Calculated properties

Calculations on t-HfO2:Mg (P42/nmc) with 3.12% Mg on the cation sublattice and 1.56% charge-compensating V_O on the O sublattice (coherent with the (001) plane of the polar phase at 0% biaxial strain, in its own most stable orientation, one SQS supercell (Hf31MgO63)) with r²SCAN+rVV10 (remark: the tetragonal cell is distorted, and is tetragonal only on average; the atoms moved further after the cell was relaxed, which leaves some stress) yield a cell volume divided by the number of cation sites of 33.16 Å^3 and an average biaxial film stress σ_f (compressive negative) of 0.2 GPa. With r²SCAN+rVV10, we obtain for an isolated slab with 6 metal-atom layers built from bulk ferroelectric Pca21 HfO2 in the (010) orientation (polar axis: c, adsorbed HF: 1 per face, cell area: 26 Å²) (remark: not checked against measurements) an interlayer spacing between cation layers 1 and 2 (numbered from the surface, averaged over both faces) of 2.297 Å, an interlayer spacing between cation layers 2 and 3 (numbered from the surface, averaged over both faces) of 2.690 Å and an interlayer spacing between cation layers 3 and 4 (numbered from the surface, averaged over both faces) of 2.318 Å. With DFT-r2SCAN, we obtain for Pca2₁ Hf0.5Zr0.5O2 (biaxially strained (-3%) (111) film, single Hf16Zr16O64 SQS, coherent polarization reversal by exchange of the polar and nonpolar spacer layers) (remark: not checked against measurements) an energy barrier to polarisation reversal, ΔE_b of 26.7 meV per formula unit and a P_s along c (ΔP/2) of 57.3 μC/cm². With harmonic transition-state theory on RPBE//rev-vdW-DF2, we obtain for the elementary step CH3CH* + O* → CH2CH* + OH* on Ru(10-15) a base-10 logarithm of the per-site forward rate constant in s⁻¹ at 200 °C and unit coverages of -5.0, a base-10 logarithm of the per-site forward rate constant in s⁻¹ at 300 °C and unit coverages of -2.1, a base-10 logarithm of the per-site forward rate constant in s⁻¹ at 400 °C and unit coverages of 0.0 and a log10(k_rev/s⁻¹) at 300 °C, per site at unit coverages of 1.1. Calculations on the reaction AsH3(g) → AsH2* + H* (dissociative adsorption; AsH2 goes to the Ga atom and H to the P atom) at two bonded surface atoms (bare Ga and bare P) on clean (110) GaP (1.25 nm² supercell) with transition-state theory on r²SCAN+rVV10 (remark: this method missed its lab check on barriers) yield a log10(r/s⁻¹) per free site from the gas at 1 Torr and 400 °C of -0.1, a log10(r/s⁻¹) per free site from the gas at 1 Torr and 550 °C of 0.5, a log10(r/s⁻¹) per free site from the gas at 1 Torr and 700 °C of 0.9, a log10(k_f/s⁻¹) at 400 °C starting from the adsorbed pre-reaction complex of 5.3, a log10(k_f/s⁻¹) at 550 °C starting from the adsorbed pre-reaction complex of 6.7 and a log10(k_f/s⁻¹) at 700 °C starting from the adsorbed pre-reaction complex of 7.6. With harmonic transition-state theory on optB88-vdW//rev-vdW-DF2, we obtain for splitting of Ni(PF3)3* into Ni(PF3)2* + PF3* on the mixed aluminum/nickel-terminated NiAl(110) surface (remark: the same calculation in rev-vdW-DF2 missed its lab check on barriers; an earlier saddle may be higher) a base-10 logarithm of the forward reaction rate constant in s⁻¹ at 200 °C of 10.3, a base-10 logarithm of the forward reaction rate constant in s⁻¹ at 300 °C of 10.7, a base-10 logarithm of the forward reaction rate constant in s⁻¹ at 400 °C of 11.0 and a log10(k_rev/s⁻¹) at 300 °C, per site at unit coverages of 8.0. With ωB97M-V//ωB97X-D3(BJ), we obtain for gaseous ReO2H (name: hydridodioxorhenium) (remark: not checked against measurements; a ground state's spin is unsure) an AIE of 9.49 eV, a vertical EA of 2.51 eV and an adiabatic electron affinity (AEA) of 2.59 eV. Calculations on gaseous SnFBr (name: bromofluorotin) with ωB97X-D3(BJ) yield a Hirshfeld charge on Sn of 0.54 e, a Hirshfeld charge on F of -0.32 e and a Hirshfeld charge on Br of -0.22 e.